formula, method, specific resistance [fΩ m²]
(10-11) GB in Ru missing one atom each at its spacious site and its tight site, "LDA (CP2K, on a learned potential's structure, mesh ang: 28, transmission mesh ang: 130)", 0.263